Crystal  Symmetry  Method  Result
AgCl<sub>4</sub>Cs  #15  r2SCAN+rVV10  occupation n_5p per Cs atom 6.0; DOS-weighted average of E − E<sub>VBM</sub> over occupied Cs 5p states -5.76 eV; occupation n_4d per Ag atom 9.2; DOS-weighted average of E − E<sub>VBM</sub> over occupied Ag 4d states -3.79 eV; occupation n_3p per Cl atom 5.5; DOS-weighted average of E − E<sub>VBM</sub> over occupied Cl 3p states -1.22 eV
CS<sub>3</sub>Y<sub>4</sub>  #65  DFT (r2SCAN)  G 69.8 GPa; Young's modulus (Y) 170 GPa; Poisson's ratio ν 0.22; crystal density 4.78 g cm⁻³; bulk modulus (K) 102 GPa; universal anisotropy index A^U 0.43
C6H2Ag2N2O4  P43  r2SCAN+rVV10  ab-plane hole mass 4.4 m0; c-axis hole mass m<sub>h</sub>,c 3.9 m0
CsO<sub>8</sub>Pt<sub>4</sub>  #166  DFT (r2SCAN)  occupation n_5p per Cs atom 6.0; E<sub>F</sub>-referenced center of mass of the occupied Cs 5p partial DOS -9.28 eV; occupation n_5d per Pt atom 7.8; E<sub>F</sub>-referenced center of mass of the occupied Pt 5d partial DOS -5.23 eV; occupation n_2p per O atom 4.8; E<sub>F</sub>-referenced center of mass of the occupied O 2p partial DOS -5.98 eV
Co2TaTe2  Pnma  r2SCAN+rVV10  occupation n_3d per Co atom 7.8; E<sub>F</sub>-referenced center of mass of the occupied Co 3d partial DOS -2.30 eV; occupation n_5d per Ta atom 4.1; E<sub>F</sub>-referenced center of mass of the occupied Ta 5d partial DOS -3.06 eV; occupation n_5s per Te atom 1.9; E<sub>F</sub>-referenced center of mass of the occupied Te 5s partial DOS -11.83 eV
Gd3InO6  R-3  DFT (r2SCAN)  ab-plane hole mass 3.8 m0; c-axis hole mass m<sub>h</sub>,c 5.7 m0
CoGaLa<sub>4</sub>  #15  DFT (r2SCAN)  cobalt electric field gradient (V<sub>zz</sub>) 7.04 ×10²¹ V/m²; Co quadrupolar asymmetry parameter η<sub>Q</sub> 0.93; magnitude of the Co quadrupole coupling constant 71.5 MHz; highest Co NQR frequency 13.9 MHz; gallium electric field gradient (V<sub>zz</sub>) 5.06 ×10²¹ V/m²; Ga quadrupolar asymmetry parameter η<sub>Q</sub> 0.39
Ta<sub>2</sub>Te<sub>6</sub>V  #12  r2SCAN+rVV10  Fermi-level density of states 0.21 per eV per atom
ordered Rb<sub>0.5</sub>K<sub>0.5</sub>BaBr<sub>3</sub>  #146  r2SCAN+rVV10  occupation n_4p per Br atom 5.8; DOS-weighted average of E − E<sub>VBM</sub> over occupied Br 4p states -0.54 eV
F<sub>7</sub>Mn<sub>2</sub>  #12  r2SCAN+U  ΔH<sub>f</sub> -2.56 eV per atom
C<sub>14</sub>H<sub>12</sub>F<sub>2</sub>N<sub>2</sub>O<sub>3</sub>  #2  r2SCAN+rVV10  electron effective mass for density of states calculations 13 m0; conduction band effective density of states N<sub>c</sub> at 300 K 1.2e+21 cm^-3; energy separation to the next conduction band 0.10 eV; hole mass 25 m0; hole DOS mass m<sub>dh</sub> 14 m0; VB effective density of states at 300 K 1.3e+21 cm^-3
O<sub>2</sub>Sb<sub>2</sub>Sr<sub>5</sub>  #46  r2SCAN+rVV10  average volume per atom 29.2 Å^3/atom
IrO<sub>2</sub>Rb<sub>3</sub>  #58  r2SCAN+rVV10 shifted to the HSE06 gap  refractive index n along [100] at λ = 589 nm 2.05; b-axis refractive index at 589 nm 2.10; n (E ∥ c, λ = 589 nm) 2.15
AuCl<sub>5</sub>S  #14  hybrid DFT (HSE06)  calculated smallest direct band-gap energy E<sub>g</sub>,dir 2.93 eV; calculated electronic band gap E<sub>g</sub> with SOC included 2.93 eV; calculated spin-orbit-corrected direct band-gap energy 2.95 eV
CaF<sub>4</sub>Mg  #36  DFT (r2SCAN)  average Bader volume of Ca 12.2 Å3; average Bader volume of Mg 4.3 Å3; average Bader volume of F 14.3 Å3
Be4(P2S6)3  C2/m  r2SCAN+rVV10  shortest P–S bond length 2.00 Å; shortest Be–S bond length 2.08 Å